crystal	system	method	remark	dissociation energy at 0 K [eV]
gas-phase dissociation Hacnac⁻ → CH3NHC(CH2)CHC(O)CH3⁻ + H	parent molecule: 4-methylamino-3-penten-2-one	ωB97M-V//ωB97X-D3(BJ)	not checked against measurements; more diffuse functions might bind the anion more; the ion is at best metastable; a dipole-bound anion wouldn't show in this basis	1.62
the gas-phase dissociation GaH2(NHMe)⁺ → GaH2⁺ + NHMe	-	ωB97M-V//ωB97X-D3(BJ)	not checked against measurements	2.24
the gas-phase dissociation MoFCl3⁺ → MoCl3⁺ + F	-	ωB97M-V//ωB97X-D3(BJ)	not checked against measurements	4.57
gas-phase bond cleavage in RuF3⁻ yielding RuF2 + F⁻	-	ωB97M-V//ωB97X-D3(BJ)	not checked against measurements	2.85
gas-phase dissociation RuCpEt(CO)2⁺ → RuEt(CO)2⁺ + Cp	-	ωB97M-V//ωB97X-D3(BJ)	not checked against measurements	3.12
gas-phase dissociation ZnMePh⁺ → ZnPh + CH3⁺	-	ωB97M-V//ωB97X-D3(BJ)	not checked against measurements	4.32
formation of CBrI2⁺ by gas-phase elimination of atomic Cl from the rearranged molecular ion CClBrI2⁺	-	ωB97M-V//ωB97X-D3(BJ)	not checked against measurements	1.29
gas-phase dissociation TiCpF⁺ → TiF⁺ + Cp	-	ωB97M-V//ωB97X-D3(BJ)	not checked against measurements; unsure, as CCSD(T) disagrees	4.79
gas-phase dissociation Ta(NtBu)Br⁻ → TaBr⁻ + NtBu	-	ωB97M-V//ωB97X-D3(BJ)	not checked against measurements	6.37
F⁺ elimination from PHF2⁺ in vacuum to yield PHF	-	ωB97M-V//ωB97X-D3(BJ)	not checked against measurements	12.32
the gas-phase dissociation AlH2(iBu)⁻ → AlH(iBu) + H⁻	-	ωB97M-V//ωB97X-D3(BJ)	not checked against measurements	3.02
the gas-phase dissociation AsCl2(OtBu)⁻ → AsCl2⁻ + OtBu	-	ωB97M-V//ωB97X-D3(BJ)	not checked against measurements; a ground state's spin is unsure	2.81
the gas-phase dissociation Sb(OEt)⁻ → Sb⁻ + OEt	-	ωB97M-V//ωB97X-D3(BJ)	not checked against measurements; a structure keeps a stray imaginary mode	2.56
the gas-phase dissociation NClBr2⁻ → NBr2⁻ (as loosely held pieces) + Cl	-	ωB97M-V//ωB97X-D3(BJ)	not checked against measurements	1.79
gas-phase dissociation GaCl3(py)⁻ → GaCl2(py) + Cl⁻	py: pyridine	ωB97M-V//ωB97X-D3(BJ)	not checked against measurements	2.27
anion dissociation (CFI3⁻ → CFI2⁻ + I, gas phase)	-	ωB97M-V//ωB97X-D3(BJ)	not checked against measurements	1.19